{"compound": "diamond cubic silicon", "system": "substitutional C neighboring a F interstitial defect, in its lowest form at each charge", "method": "HSE06 hybrid DFT", "lowest principal elastic dipole moment at charge +1 and EF = Ev (positive sign: defect expands the lattice) [eV]": -12.0, "second-largest principal value of the elastic dipole tensor Pij at q = +1 with the Fermi level at the valence band edge (positive sign for expansion) [eV]": -11.3, "maximum principal elastic dipole, charge +1, EF − E_VBM = 0 (positive for expansion) [eV]": 0.8}